DFT results

amorphous TiSi2O6, one Xe atom, at one cell's bottleneck, in a ring of 4 Ti, 4 Si and 8 O atoms, centred 1.75 Å from the nearest atom of the undisturbed glass, closest contact Xe to O 2.91 Å, at the transition state; r²SCAN+rVV10 (remark: a learned potential made the glass; bonds of the glass change); harmonic wavenumber of the guest with the glass held still (highest mode) 150 cm-1; harmonic wavenumber of the guest with the glass held still (2nd highest mode) 90 cm-1
a-As2Se3, one triplet O2 molecule, at one cell's bottleneck, centred 2.22 Å from the nearest atom of the undisturbed glass, closest contact O to As 2.83 Å, at the transition state; r²SCAN+rVV10 (remark: a learned potential made the glass; the search can miss sites where the gas takes an electron or reacts; what the saddle joins is unconfirmed; one of the path's saddles is unconfirmed, so the barrier may be too low; the top is approximate, as no saddle converged); harmonic wavenumber of the guest with the glass held still (highest mode) 1480 cm-1; harmonic wavenumber of the guest with the glass held still (2nd highest mode) 160 cm-1; harmonic wavenumber of the guest with the glass held still (3rd highest mode) 140 cm-1; harmonic wavenumber of the guest with the glass held still (4th highest mode) 130 cm-1; harmonic wavenumber of the guest with the glass held still (5th highest mode) 100 cm-1